{"formula": "amorphous InGaZnO4", "case": "Ga atom (bonded to 4 O; 2.71 Å from the defect) at interstitial H (charge -1; as a hydroxyl; nearest metals Ga at 2.5 Å, Ga at 2.7 Å, In at 2.8 Å, Ga at 3.2 Å and Zn at 3.2 Å)", "xc": "LAK on r2SCAN geometries", "remark": "such values missed their lab check; a learned potential made the glass; it may ionize in a larger cell; metals trap two of the electrons, and in HSE06 such forms are almost never as stable as charge +1; includes a lasting rearrangement of the glass", "quadrupole coupling C_Q of ⁷¹Ga [MHz]": 12.6}